First-principles data

V_O + H near the interface of a-SiO2 on a-InGaZnO4 (model 2), 6.6 Å into the a-InGaZnO4 from interface 1 by HISS (remark: one site in one model; a nearby site is lower; a lower state of another sort isn't counted; a lower structure may be missing; the passivant doesn't stay bonded at the defect; not checked against measurements) -> binding energy (positive if bound) relative to a free H atom (charge +2 before and after) 3.14 eV